Computed values

When Pd at the Si position (Pd_Si) in α-Si₃N₄ (6c Wyckoff site, 4 N neighbors, mean distance 1.74 Å) is calculated with HSE06 (remark: less sure for a partly filled d or f shell; a charge may not be stable; the host's gap may be too narrow), the transition level above valence band (-2/-3) is 4.46 eV, the transition level below conduction band (-2/-3) is 1.68 eV, the transition level above valence band (-3/-4) is 4.59 eV and the transition level below conduction band (-3/-4) is 1.54 eV.
When MoO₂(HBr)NBr* dissociation to MoO₂NBr* + HBr* on β-Mo₂N(001) (Mo/N termination) is calculated with rev-vdW-DF2 (remark: this method puts whole depositions too far uphill), the reaction energy (each species adsorbed separately) is -0.28 eV.
When the reaction Si-CH3 + HCl → Si-Cl + CH4 of one molecule with one Si-CH3 bond in methyl-terminated OSG (SiCOH) with Me/Si ≈ 0.33 (Si₃₀C₁₀O₅₅H₃₀ cell) (single site chosen for a low-energy transition state: bond length 1.84 Å, Si under attack with 3 O and 1 C neighbors, departing C with 3 H and 1 Si neighbors and angles to the bond of 110°, 111° and 112°) is calculated with rev-vdW-DF2 on r²SCAN+rVV10 geometries (remark: the same calculation in r2SCAN+rVV10 missed its lab check on reaction energies; the glass is a bond-switching model), the reaction energy (from the free gas and the empty glass, with the by-product removed to the gas, negative if favourable) is -0.93 eV.
We ran HSE06 ΔSCF on r²SCAN+rVV10 geometries on an N atom (bonded to 2 C and Sn; N-C 1.45 Å, N-Sn 2.04 Å) of intact adsorbed Sn(NMe2)4 on bare Si(100), with buckled dimers (p(2×2)) (coverage 0.85 per nm²) (remark: not checked against measurements; at best metastable, as a reacted form is lower) and found that its core-level N 1s binding-energy shift (relative to N bonded to 2 C and Sn in gaseous Sn(NMe2)4) is -0.23 eV.
When the aqueous equilibrium [MoO2F(OH)(H2O)2] + HF ⇌ [MoO2F2(H2O)2] + H2O is calculated with DLPNO-CCSD(T)/CBS//B3LYP-D4 plus ωB97M-V/SMD solvation with no outer waters (remark: not checked against measurements, and ωB97M-V/SMD's mean absolute error on binding constants is 8.1 log units), the log10 of the equilibrium constant at 25 °C is 5.5.
When Zn in an interstitial position (Znᵢ) in hexagonal CdSe is calculated with r²SCAN+rVV10 (remark: the guest may have taken a host atom's site), the distance from the Zn atom to its nearest neighbour, Se (charge +2) is 2.39 Å.
We ran rev-vdW-DF2 on substitutional defect Bi_Sn in an unsupported 1T-SnSe₂ sheet one monolayer thick (remark: not checked against measurements) and found that its formation energy when neutral (from solid Bi and α-Sn) is 0.88 eV.
When the reaction Hf(NO3)4 → HfN4O12* (with its ring open) at a full inhibitor layer of aniline (bound by aniline → C6H6N* + ½ H2; 1.9 per nm²) on Ru (0001), bare (supercell area 1.57 nm², p_gas = 10 Pa) is calculated with transition-state theory on rev-vdW-DF2//r²SCAN+rVV10 (remark: not checked against measurements; from a constrained structure, not a true saddle; with estimated vibrations), the log10 of the net rate per site in s⁻¹, ignoring competing reactions (150 °C) is 4.1, the log10 of the net rate per site in s⁻¹, ignoring competing reactions (250 °C) is 4.0 and the log10 of the net rate per site in s⁻¹, ignoring competing reactions (350 °C) is 4.0.
When a-In₂O₃:O_i (where, in charge state 0, a peroxide bond joins an O with 2.15 and 2.40 Å bonds to In and an O with 2.20, 2.23 and 2.26 Å bonds to In) is calculated with HSE06 (relaxed in HSE06) (remark: a learned potential made the glass; not checked against measurements, and a related check on crystals missed; one site in one model), the transition level below conduction band (0/-1) is -0.09 eV, the transition level below conduction band (-1/-2) is 0.94 eV, the transition level above valence band (0/-2) is 1.58 eV, the transition level above valence band (0/-1) is 2.10 eV and the transition level above valence band (-1/-2) is 1.07 eV.
When WSi₂ in I4/mmm (C11b, shear along [1-11] on (110) superimposed on a constant 4 GPa hydrostatic pressure, remaining stresses relaxed, stress and strain zeroed at the hydrostatic state) is calculated with r2SCAN, the distance between the Si-Si neighbours that the load stretches most (at 0% shear strain) is 2.611 Å, the distance between the Si-Si neighbours that the load stretches most (at 1.4% shear strain) is 2.627 Å, the distance between the Si-Si neighbours that the load stretches most (at 3.5% shear strain) is 2.653 Å, the distance between the Si-Si neighbours that the load stretches most (at 7% shear strain) is 2.699 Å, the distance between the Si-Si neighbours that the load stretches most (at 10.5% shear strain) is 2.749 Å and the distance between the Si-Si neighbours that the load stretches most (at 14% shear strain) is 2.801 Å.
We ran transition-state theory on HSE06-D3(BJ)//r²SCAN+rVV10 on the reaction Ru(EtCp)(NC4H4) → RuC11H13N(H)* (in which the surface's O-H bond parts, with what it took from the surface in brackets; Ru(EtCp)(NC4H4) = (ethylcyclopentadienyl)(pyrrolyl)ruthenium) on a-Ta₂O₅ with a surface OH coverage of 4.7 per nm² (supercell area 1.27 nm², p_gas = 10 Pa) (remark: r2SCAN+rVV10 missed its lab check on sticking probabilities; no saddle was found; one patch of a glass that a learned potential made; the path is probably at a poor site; the product can fall back, so it assumes a further step that takes 1 s; the slab has a lower form) and found that its log10 of the net rate per site in s⁻¹, ignoring competing reactions (150 °C) is -3.2, its log10 of the net rate per site in s⁻¹, ignoring competing reactions (250 °C) is -2.7, its log10 of the net rate per site in s⁻¹, ignoring competing reactions (350 °C) is -2.4 and its log10 of the net rate per site in s⁻¹, ignoring competing reactions (450 °C) is -2.7.
When a-In-Ga-O (In:Ga = 1:1) containing an H_i defect (180-atom supercell, sample 4) is calculated with HSE06 + transition-state theory with r²SCAN prefactors (remark: a learned potential made the glass; the activation energy is too high, to judge by measurements), the log10 of the defect's diffusivity in cm²/s (at 100 °C, Fermi level at the conduction band minimum, with trapping at charge -1) is -18.6, the log10 of the defect's diffusivity in cm²/s (at 200 °C, Fermi level at the conduction band minimum, with trapping at charge -1) is -14.9, the log10 of the defect's diffusivity in cm²/s (at 300 °C, Fermi level at the conduction band minimum, with trapping at charge -1) is -12.5 and the log10 of the defect's diffusivity in cm²/s (at 400 °C, Fermi level at the conduction band minimum, with trapping at charge -1) is -10.8.
When the reaction W(C₂H₄)(CO)₅(g) + e⁻ → W(C₂H₄)(CO)₄⁻(g) + CO(g) is calculated with PBE0-D3(BJ)//ωB97X-D3(BJ) (remark: not checked against measurements), the thermochemical threshold energy at 0 K is -0.08 eV.
When wurtzite GaN with Sr on 8.33% of the cation sites and Zr on 8.33% of the cation sites (stress-free, one quasi-random Ga40Sr4Zr4N48 cell) is calculated with r2SCAN (remark: the same calculation in HSE06 missed its lab check), the calculated band gap (counting any defect levels) is 1.76 eV.
We ran r2SCAN on an O atom (bonded to 2 In and 1 Zn; to 2 In and 2 Zn without the defect; 2.71 Å from the defect) at an O vacancy (charge +2; the missing O was bonded to 1 Ga and 2 Zn; nearest metals Zn at 2.4 Å, Ga at 2.5 Å, Zn at 2.7 Å, Zn at 3.0 Å and Zn at 3.4 Å) in non-crystalline In–Ga–Zn oxide with [In]:[Ga]:[Zn] = 5:1:3 (remark: such values missed their lab check; a learned potential made the glass; includes a lasting rearrangement of the glass) and found that its quadrupole coupling C_Q of ¹⁷O is 4.86 MHz and its field-gradient asymmetry η is 0.87.
When cyclic CH(O)CH₂CH₂CHCHCH₂CH₂CH adsorbed on the Ir(211) surface is calculated with rev-vdW-DF2, the net Bader charge on the adsorbate is -0.53 e, the work function change on adsorption (one adsorbate per 1.09 nm²) is -0.89 eV and the highest harmonic wavenumber of the adsorbate is 2987 cm-1.